Computed values

Calculations on NiGeO3 in R-3 (R-3 order with 62% unlike pairs) with r²SCAN+rVV10 (remark: not the ground state; doubtful: it includes the strain energy of another functional's geometry) yield an energy relative to the R-3 order with 25% unlike pairs of 156.4 meV/atom.
With GGA-PBEsol, we obtain for tetragonal Au1 Cu1 Ta6 in P4/mmm, No. 123 a volume of 16.8 Å³/atom.
Calculations on rhombohedral V1 W1 in R-3m, No. 166 with HSE yield a computed band gap of 0.00 eV.
With PET-OMat-S (machine-learned potential), we obtain for tetragonal Al2 Ni1 Pt1 in P4/mmm, No. 123 a formation energy of -0.79 eV/atom.